Compound & Space group & System & Functional & Result \\
\hline
α-PbO2-type SnO2 & Pbcn & (001) surface, 5.2 Å film & r²SCAN & E$_{surf}$ 1.57 J/m² \\
ordered Si$_{0.5}$Ge$_{0.5}$ & R3m, rhombohedral & +2.4% biaxial strain in the (0001) plane ({111} of the parent cubic lattice) & GGA-PBEsol & theoretical energy separation between the highest filled and lowest empty states 0.000 eV \\